DFT results

- Mn2Rh3Ge (space group P-3m1), (11-20) surface, t_film = 4.2 Å: PBEsol+DMFT largest persistent d-electron local moment in the paramagnet 4.005 μB, maximum instantaneous local moment of a d shell 4.099 μB
- Ni5Al3 (space group Cmmm), As atom occupying an Al lattice site (next to 4 Al and 8 Ni), 1 out of 12: PBEsol+DMFT largest persistent d-electron local moment in the paramagnet 0.078 μB, maximum instantaneous local moment of a d shell 0.984 μB
- SnNi2Se3 (space group P-3m1), (0001) surface, 5.1 Å film: PBEsol+DMFT largest persistent d-electron local moment in the paramagnet 0.194 μB, maximum instantaneous local moment of a d shell 1.099 μB, QP mass enhancement 1.189
- La2Mn2O3Se2 (space group I4/mmm), (100) surface, t_film = 4.0 Å: PBEsol+DMFT (remark: not the ground state) largest persistent d-electron local moment in the paramagnet 4.806 μB, maximum instantaneous local moment of a d shell 4.827 μB
- Ni4Zn, (110)-oriented film, ~12 Å slab cut parallel to {210} of the cubic parent structure, with Co occupying the outermost Ni sites: PBEsol+DMFT largest persistent d-electron local moment in the paramagnet 1.709 μB, maximum instantaneous local moment of a d shell 1.873 μB
- spinel Si3N4, Pd atom occupying a Si lattice site (6-fold site), Pd doping level: 16.7%: PBEsol+DMFT largest persistent d-electron local moment in the paramagnet 0.032 μB, maximum instantaneous local moment of a d shell 1.074 μB
- MnPdNi4 (space group F-43m), neutral antisite Ni on the Pd sublattice, 24-atom host supercell: PBEsol+DMFT largest persistent d-electron local moment in the paramagnet 3.842 μB, maximum instantaneous local moment of a d shell 3.952 μB
- Cs4CrS4 (space group I-42m): PBEsol+DMFT largest persistent d-electron local moment in the paramagnet 2.069 μB, maximum instantaneous local moment of a d shell 2.523 μB